Computed values

InGaZnO4 (amorphous), Zn atom (neighbours O at 1.89, 2.06, 2.07, 2.07 and 2.31 Å; nearest metal In at 2.98 Å; 3.09 Å from the defect) at interstitial H (charge +1; as a hydroxyl; nearest metals Zn at 2.3 Å, In at 2.5 Å, Zn at 2.6 Å, Ga at 2.6 Å and Zn at 2.8 Å) | HSE06 ΔSCF on r2SCAN geometries (remark: not checked against measurements; a learned potential made the glass; without the cell's charged background, about 0.2 eV higher per unit of positive charge) | core-level Zn 2p binding-energy shift (relative to its element's mean in the defect-free film): 0.45 eV